Calculations on S-site O in Ag₂Al₂STe₃ (C2) (1-in-4 replacement) with r²SCAN+D3(BJ) yield a substitution energy of -1.67 eV. Calculations on Sn substituting for Ga in GaVO4 (Cmcm) (1 in 6) with BEEF-vdW (remark: doubtful: it includes the strain energy of another functional's geometry) yield a substitution energy of 1.48 eV. With r²SCAN, we obtain for Sc substituting for Ti in TiTaWAl (F-43m) (1 in 8) a substitution energy of 0.33 eV. With HSE06, we obtain for Cu-site Ag (next to 2 Co, 6 Cu and 6 Ti) in Ti₄CoCu₃ intermetallic (P4mm) (1-in-12 replacement) a substitution energy of 0.49 eV. With GGA-PBEsol, we obtain for Ba-site K (9-fold site) in Ba₃SrPt₂O₉ (barium strontium platinum oxide) (P3̄m1) (1-in-6 replacement) a substitution energy of 3.78 eV. With HSE06, we obtain for In-site W in chalcopyrite copper indium selenide (I4̄2d) (1-in-10 replacement) (remark: doubtful: it includes the strain energy of another functional's geometry) a substitution energy of 3.56 eV. With PET-OMat-S (machine-learned potential), we obtain for Zr-site Re in 1T-zirconium(IV) telluride (P3̄m1) (1-in-9 replacement) (remark: doubtful: it includes the strain energy of another functional's geometry) a substitution energy of 3.78 eV. With r²SCAN+rVV10, we obtain for Se-site Te in LISe (I4₁/amd) (1-in-16 replacement) a substitution energy of 0.84 eV. Calculations on B-site Al in Pt₃B (platinum boride) (P222₁) (1-in-8 replacement) with r²SCAN yield a substitution energy of 0.02 eV. With SevenNet-0 (machine-learned potential), we obtain for Cr-site Au in C11b Cr₂Al (1-in-18 replacement) a substitution energy of 0.42 eV. With mBEEF, we obtain for Sc-site Mo in ScZrS (scandium zirconium sulfide) (P4/nmm) (1-in-8 replacement) (remark: doubtful: it includes the strain energy of another functional's geometry) a substitution energy of 3.14 eV. Calculations on Ga-site Cd in Sc₃NiGa₂Al₃ intermetallic (P31m) (1-in-6 replacement) with r²SCAN yield a substitution energy of 1.39 eV. With GGA-PBEsol, we obtain for Ga-site In in GaAl₅ intermetallic (P3̄m1) (1-in-4 replacement) a substitution energy of 0.51 eV. Calculations on Bi-site Sb (3-fold site) in Bi₄As₃ (bismuth arsenide) (R3̄m) (1-in-16 replacement) with HSE06 (remark: doubtful: the cells may differ in a second way, such as a distortion that only some of them made, so their differences needn't come from the stated change) yield a substitution energy of -0.28 eV. Calculations on Te-site S (site 3 of 4) in Zn₂SeTe (P3m1) (1-in-12 replacement) with LDA (remark: doubtful: it includes the strain energy of another functional's geometry) yield a substitution energy of -1.03 eV. With r²SCAN+SOC, we obtain for As substituting for Te (site 4 of 5) in Hg5ZnSeTe5 (P1) (1 in 15) (remark: doubtful: it includes the strain energy of another functional's geometry) a substitution energy of 0.84 eV. With r²SCAN+rVV10, we obtain for W-site Ta in WMoS₂Se₂ (Pmn2₁) (1-in-4 replacement) a substitution energy of -0.82 eV. Calculations on Sc-site Ni in rock-salt scandium monosulphide (Fm3̄m) (1-in-16 replacement) with GGA-PBEsol (remark: doubtful) yield a substitution energy of 2.02 eV. Calculations on Y-site Mo in β-YDS (1-in-6 replacement) with HSE06 yield a substitution energy of 6.17 eV. With LDA, we obtain for Ge-site Sb in Ge₂As₂Te₅ (P3̄m1) (1-in-8 replacement) (remark: doubtful: it includes the strain energy of another functional's geometry) a substitution energy of 0.46 eV. Calculations on Nb-site Mn in NbFe₄Rh intermetallic (F4̄3m) (1-in-4 replacement) with GGA-PBEsol (remark: doubtful) yield a substitution energy of 1.19 eV. Calculations on Se-site Sb (site 2 of 3) in PdNb₂Se₆ (palladium niobium selenide) (C2/m) (1-in-30 replacement) with rev-vdW-DF2 (remark: doubtful: it includes the strain energy of another functional's geometry) yield a substitution energy of 1.53 eV. With WC, we obtain for As-site S in In₃AlAsSb₃ (Amm2) (1-in-4 replacement) (remark: doubtful: it includes the strain energy of another functional's geometry) a substitution energy of -0.25 eV. Calculations on Te-site Br (site 3 of 5) in Sb₄SeTe₅ (Cm) (1-in-15 replacement) with r²SCAN+D3(BJ) (remark: doubtful: it includes the strain energy of another functional's geometry) yield a substitution energy of -0.45 eV.